First-principles data

| Crystal | System | Method | Remark | Result |
|---|---|---|---|---|
| amorphous Al2SiO5 | reaction Al-O + H2 → Al-H + H-O of one molecule with one Al-O bond, at one 1.76 Å bond picked as typical, with the attacked Al bonded to 4 O, and the leaving O to 3 Al at angles of 114° and 128° to the bond | r2SCAN+rVV10 | barely checked against measurements; a learned potential made the glass; probably about 0.2 eV too low, to judge by coupled cluster on molecules; the search is unsure in glasses with a metal; the attacked bond doesn't fully break; a higher saddle may lie on the way | barrier height ΔE‡ relative to the infinitely separated molecule and glass 2.53 eV; reaction barrier measured from the molecule's most stable state beside the bond 2.55 eV |
| non-crystalline GeSe | reaction Ge-Se + NH3 → Ge-NH2 + H-Se of one molecule with one Ge-Se bond, single 2.5 Å bond picked for low TS energy, attacked Ge 2-fold coordinated by Se, leaving Se 2-fold coordinated by Ge, bond angle at that Se 93° | r2SCAN on r2SCAN+rVV10 geometries | barely checked against measurements; a learned potential made the glass; probably about 0.2 eV too low, to judge by coupled cluster on molecules; the attacked bond doesn't fully break | barrier height ΔE‡ relative to the infinitely separated molecule and glass 1.51 eV; reaction barrier measured from the molecule's most stable state beside the bond 1.81 eV |
| α-cristobalite SiO2(101) with 4.9 NH2 per nm² | etch step (*O)SiF3 + HF(g) + H2O(g) → *OH + H2O(g) + SiF4(g) (HF breaking the last Si-O back bond, with H2O as the proton's relay; once the site has reacted with 2 HF), 1.63 nm² cell | HSE06-D3(BJ)//r2SCAN+rVV10 with a ωB97M-V cluster correction | r2SCAN+rVV10 missed its lab check on barriers; a higher saddle may lie on the way; a lower path may exist; the saddle covers only a later part of the step; the surface is metastable, as it has a lower form | barrier height relative to the separated reactants -0.27 eV |
| carbon-doped oxide (SiCOH) with one CH3 for every three Si (amorphous Si₃₀C₁₀O₅₅H₃₀ model) | reaction Si-CH3 + CH3OH → Si-OCH3 + CH4 of one molecule with one Si-CH3 bond, at one typical 1.83 Å bond, attacked Si bonded to O at 1.61, 1.63, 1.65 Å and C at 1.83 Å, leaving C bonded to 3 H and 1 Si at 110°, 111° and 112° to the bond | r2SCAN on r2SCAN+rVV10 geometries | barely checked against measurements; the glass is a bond-switching model; probably about 0.2 eV too low, to judge by coupled cluster on molecules | barrier height ΔE‡ relative to the infinitely separated molecule and glass 1.94 eV; reaction barrier measured from the molecule's most stable state beside the bond 2.16 eV |
| a-Si:H with C_H = 10 at.% (simulation cell: H₁₂Si₁₀₈) | reaction Si-H + HBr → Si-Br + H2 of one molecule with one Si-H bond, one bond, 1.49 Å, low-TS site, attacked Si: H 1.49 Å, Si 2.37 Å, Si 2.42 Å, Si 2.48 Å, leaving H: 1 Si | r2SCAN+rVV10 | barely checked against measurements; a learned potential made the glass; other bonds change too; some cells of the glass have a lower form; probably about 0.2 eV too low, to judge by coupled cluster on molecules; the highest of 3 saddles; a higher saddle may lie on the way; the gap nearly closes, so one determinant may be unreliable | barrier height ΔE‡ relative to the infinitely separated molecule and glass 0.31 eV |
| non-crystalline As₂Se₃ | reaction Se-Se + H2O → Se-OH + H-Se of one molecule with one Se-Se bond, at one 2.36 Å bond picked for a low product, with the attacked Se bonded to 1 Se and 1 As, and the leaving Se to 1 Se and 1 As at an angle of 108° to the bond | r2SCAN+rVV10 | barely checked against measurements; a learned potential made the glass; other bonds change too; probably about 0.2 eV too low, to judge by coupled cluster on molecules; the highest of 2 saddles; a higher saddle may lie on the way | barrier height ΔE‡ relative to the infinitely separated molecule and glass 1.82 eV; reaction barrier measured from the molecule's most stable state beside the bond 2.34 eV |
| amorphous In2O3 | reaction In-O + NH3 → In-NH2 + H-O of one molecule with one In-O bond, at one 2.15 Å bond picked for a low product, with the attacked In bonded to 6 O, and the leaving O to 4 In at angles of 95°, 103° and 124° to the bond | PBE0-D3(BJ) on r2SCAN+rVV10 geometries | barely checked against measurements; a learned potential made the glass; other bonds change too; probably about 0.2 eV too low, to judge by coupled cluster on molecules; the search is unsure in glasses with a metal; leaves out any barrier to the bond's final parting | barrier height ΔE‡ relative to the infinitely separated molecule and glass 1.50 eV; reaction barrier measured from the molecule's most stable state beside the bond 0.83 eV |
| amorphous Si₃N₄ surface terminated with 4.3 NH₂ and 4.3 NH per nm² | etch step (*N)SiF3 + HF(g) + H2O(g) → *NH + H2O(g) + SiF4(g) (HF breaking the last Si-N back bond, with H2O as the proton's relay; once the site has reacted with 2 HF), initial d(Si-F) = 1.58, 1.58, 1.58 Å and d(Si-N) = 1.67 Å at the reacting Si, 1.67 Å bond broken, cell area 1.16 nm² | rev-vdW-DF2//r2SCAN+rVV10 | r2SCAN+rVV10 missed its lab check on barriers; its edge-sharing tetrahedra may be unusually reactive; one patch of a glass that a learned potential made; one site of one small amorphous model; the surface is metastable, as it has a lower form | barrier height relative to the separated reactants 0.04 eV; reverse activation energy relative to the adsorbed products 0.91 eV |